DFT results

Calculations on RhCl(PF₃)/Rh(100) with rev-vdW-DF2 yield a net atoms-in-molecules (AIM) charge of the adsorbate of -0.31 e, a work function change upon adsorption at one adsorbate per 1.16 nm² of 0.21 eV and a maximum harmonic vibrational wavenumber of the adsorbate of 814 1/cm.

Calculations on atomic H adsorbed on Al/Ni-terminated NiAl(110) precovered with 4.9 Al(CH3) per nm² (1.64 nm² cell) with rev-vdW-DF2 yield a net atoms-in-molecules (AIM) charge of the adsorbate of -0.41 e, a change in surface work function after adsorption of 0.02 eV and a maximum harmonic vibrational wavenumber of the adsorbate of 1063 1/cm.

With rev-vdW-DF2, we obtain for SiHCl₂ on the Si-terminated (110) surface of Mo₃Si precovered with 8.9 Cl/nm² (slab cell with a surface area of 1.35 nm²) (remark: the layer rearranges into a higher form than its reference, and a lower one may exist) a net atoms-in-molecules (AIM) charge of the adsorbate of -0.23 e, a change in surface work function after adsorption of -0.20 eV and a maximum harmonic vibrational wavenumber of the adsorbate of 1640 1/cm.

With rev-vdW-DF2, we obtain for Al(CH3CH(CH2)CH3)3 adsorbed on Al-terminated RuAl(100) precovered with 3.7 Cl per nm² (1.61 nm² cell) a net atoms-in-molecules (AIM) charge of the adsorbate of -0.34 e, a change in surface work function after adsorption of -0.68 eV and a maximum harmonic vibrational wavenumber of the adsorbate of 3042 1/cm.